| crystal | space group | system | theory | remark | result |
|---|---|---|---|---|---|
| LaMnO3 | Pnma | neutral La vacancy, 40-atom cell, from the pure elements | DFT-PBEsol | - | formation energy 5.90 eV |
| GdKS2 (11-20) | R-3m | 6.1 Å thin film | DFT-PBEsol | - | electron affinity 3.03 eV |
| 4Hb-tantalum disulphide | - | two-dimensional (2D) nanosheet, 1L | rVV10 | - | density of states within about 0.2 eV of the Fermi level 0.549 states/eV per atom |
| Ga3Cu4AgCa2 | C222 | aluminum at the gallium position (Al_Ga) (5-fold site), substituted fraction x = 1/9 | DFT-PBEsol | - | density of states within about 0.4 eV of the Fermi level 0.427 states/eV per atom |
| MgCa2Se3 (100) | Immm | 6.1 Å thin film | vdW-DF3-opt1 | doubtful: it includes the strain energy of another functional's geometry | surface energy 1.04 J/m² |
| LaPdCuSn2 | P4/nmm | - | DFT-PBEsol | - | formation energy -0.68 eV per atom |
| NiRhCa2Ge2 | P-4m2 | neutral missing nickel atom (v_Ni), 24 atoms per supercell | r2SCAN+rVV10 | - | density of states within about 0.4 eV of the Fermi level 0.661 states/eV per atom |
| Co2ZrY2 | Immm | - | DFT-PBEsol | - | volume 19.6 Å³ per atom |